Computed values

DFT-r2SCAN predicts that AlHfTaO6 in P4_2nm has a calculated electronic band gap of 3.40 eV.

DFT-r2SCAN predicts that CsSc9Ir8Pt4Al5Te2 in P3m1 (remark: the magnetic order is undecided) has a maximum magnetic moment on an individual atom of 0.29 Bohr magnetons, a volume magnetization μ0M of 0.02 T, a magnitude of the spin polarization at the Fermi level of 37 % and an E(lowest non-FM order) − E(FM) of 0.0 meV per magnetic atom.

DFT-r2SCAN gives V3Fe in Fm-3m a formation enthalpy of -0.06 eV atom⁻¹.

DFT-r2SCAN predicts that a (2 1 1) slab of disilver oxide (Ag2O) in Fd-3m (remark: may be polar) has a surface energy γ of 0.28 J/m^2.

DFT-r2SCAN predicts that the (1 0 -1) ErY2CuO6 surface in C2/m has a surface energy γ of 1.14 J/m^2.

DFT-HSE06 predicts that Na2LiGe3S6 in P-1 has a calculated electronic band gap of 2.96 eV.

r2SCAN+rVV10 gives Ta2Se in P4/nmm a density of 12.94 g/cc, a signed distance to the hull of all other phases (positive above) of -4 meV per atom, an E_coh of 7.00 eV atom⁻¹ and a density of states at the Fermi energy of 0.62 per eV per atom.

DFT-HSE06 gives In2Nb3HS6 in P-3c1 a calculated electronic band gap of 0.00 eV.